Compound; Space group; System; Functional; Result
Mn3Fe; Immm; (114) surface; DFT-r2SCAN; surface energy per unit area 2.17 J/m²
MgBeS₂; I4̄2d; -; DFT-r2SCAN; phonon thermal conductivity κ_ph in the direction where it is highest, from the Boltzmann equation with r2SCAN at 300 K 25.52 W/m-K